- PdSc (space group #63): DFT-r2SCAN L* value 76, colour parameter a* 1, color parameter b* 9, CIELAB chroma C* 9
- Ba2HfO4 (space group I4/mmm): DFT-r2SCAN band gap pressure coefficient -6.5 meV/GPa, computed volume deformation potential of the band gap a_V 0.77 eV, computed volume deformation potential of the minimum direct band gap 0.32 eV, bulk modulus under hydrostatic loading 119 GPa